Computed values

According to r2SCAN+rVV10, CF$_{4}$ (carbon tetrafluoride) (space group C2/c) has an electron mass 13° off the c-axis of 0.66 m_e and a m$_{e}$* perpendicular to that axis of 0.67 m_e.
According to HSE06, Ti$_{2}$SrF$_{11}$ (space group P$\bar{1}$) has a calculated minimum vertical gap between the valence and conduction bands of 3.51 eV.
At the r2SCAN level, Zn$_{3}$Au$_{2}$Sr$_{2}$ (space group C2/m) shows a 11 component of the elastic stiffness tensor in Voigt notation of 73.2 GPa, a 12 component of the elastic stiffness tensor in Voigt notation of 45.2 GPa, a 13 component of the elastic stiffness tensor in Voigt notation of 29.9 GPa, a 22 component of the elastic stiffness tensor in Voigt notation of 92.5 GPa, a 23 component of the elastic stiffness tensor in Voigt notation of 56.4 GPa and a 33 component of the elastic stiffness tensor in Voigt notation of 84.0 GPa.
At the r2SCAN+U level, Ti$_{2}$CrBa$_{3}$O$_{9}$ (space group C2/m) shows an energy separation to the next valence band of the same spin of 0.00 eV.
According to r2SCAN, CoSr$_{2}$O$_{3}$Cl (space group P2$_{1}$/m) has a mean Co spin moment together with the spin it induces in its surroundings of 3.56 μ_B.
At the r2SCAN+U level, Ni$_{9}$Mg$_{2}$O$_{13}$ (space group C2/m) shows a 44 component of the elastic stiffness tensor in Voigt notation of 40.4 GPa, a 55 component of the elastic stiffness tensor in Voigt notation of 67.7 GPa, a 66 component of the elastic stiffness tensor in Voigt notation of 62.1 GPa, a 15 component of the elastic stiffness tensor in Voigt notation of -6.4 GPa, a 25 component of the elastic stiffness tensor in Voigt notation of 0.5 GPa and a 35 component of the elastic stiffness tensor in Voigt notation of -15.5 GPa.
According to r2SCAN, MnZr$_{2}$Hf$_{3}$ (space group Cmmm) has a free-carrier plasma frequency of 3.24 eV, an rms electron group velocity at E$_{F}$ of 3.93 ×10⁵ m/s, a ρ$_{0}$ × λ of 19.7 ×10⁻¹⁶ Ω m², a lowest Drude plasma frequency of 2.62 eV, a plasma frequency along the direction where it is highest of 3.83 eV and a figure of merit ρλ along the optimal transport axis of 14.9 ×10⁻¹⁶ Ω m².
At the r2SCAN level, Hf2Rh3Pd3 (space group Pmmm) shows a free-carrier plasma frequency of 4.55 eV, an rms electron group velocity at E$_{F}$ of 4.04 ×10⁵ m/s, a ρ$_{0}$ × λ of 10.8 ×10⁻¹⁶ Ω m², a lowest Drude plasma frequency of 4.01 eV, a plasma frequency along the direction where it is highest of 5.00 eV and a figure of merit ρλ along the optimal transport axis of 8.70 ×10⁻¹⁶ Ω m².
According to r2SCAN, AlBaNaS$_{3}$ (space group Pnma) has a density of states effective mass for electrons of 0.68 m_e, an effective density of states at the conduction band edge at room temperature of 1.4e+19 per cm³, an energy separation between the two lowest conduction bands of 0.00 eV, a valence-band hole effective mass of 0.84 m_e, a m$_{h}$* (DOS) of 2.4 m_e and a VB effective density of states at room temperature of 9.2e+19 per cm³.
According to r2SCAN, Hf3Pt2AuZn3 (space group P-62m) has a hafnium 5d density of states at the Fermi energy per eV per hafnium atom of 0.95, a platinum 5d density of states at the Fermi energy per eV per platinum atom of 0.18, a gold 5d density of states at the Fermi energy per eV per gold atom of 0.080 and a zinc 3d density of states at the Fermi energy per eV per zinc atom of 0.010.
At the r2SCAN level, Ir$_{3}$RhY$_{2}$Ge$_{4}$ (space group P$\bar{4}$m2) shows a DOS at E$_{F}$ with SOC of 0.49 per eV per atom.
At the r2SCAN level, AlLa$_{2}$NaS$_{5}$ (space group Cmc2$_{1}$) shows an average Bader volume per Na atom of 8.4 Å³, an average Bader volume per La atom of 20.9 Å³, an average Bader volume per Al atom of 5.3 Å³ and an average Bader volume per S atom of 29.6 Å³.
According to HSE06, Sn$_{3}$Te$_{2}$I$_{2}$ (space group C2/m) has a calculated minimum vertical gap between the valence and conduction bands of 0.96 eV, a calculated band gap with SOC of 0.79 eV and a calculated min. direct gap (incl. SOC) of 0.79 eV.
At the r2SCAN+rVV10 level, BiNaRbCs (space group P6$_{3}$mc) shows a Rb NQCC (absolute value) of 2.00 MHz, a frequency of the uppermost Rb NQR line of 1.00 MHz, an electric field gradient V$_{zz}$ at Na of 1.64 ×10²¹ V/m², an EFG asymmetry parameter η at the Na site of 0.00, a Na NQCC (absolute value) of 4.14 MHz and a frequency of the uppermost Na NQR line of 2.07 MHz.
At the r2SCAN level, Sc5Nb (space group Cmmm) shows a mean atoms-in-molecules (AIM) charge on Sc of 0.68 e and a mean atoms-in-molecules (AIM) charge on Nb of -3.41 e.
According to r2SCAN, Rh$_{3}$YSi$_{2}$ (space group Imma) has an imaginary part of the dielectric constant due to interband transitions at 0.5 eV of 33, an imaginary part of the dielectric constant due to interband transitions at 0.75 eV of 45, an imaginary part of the dielectric constant due to interband transitions at 1 eV of 37, an imaginary part of the dielectric constant due to interband transitions at 1.25 eV of 27, an imaginary part of the dielectric constant due to interband transitions at 1.5 eV of 25 and an imaginary part of the dielectric constant due to interband transitions at 2 eV of 22.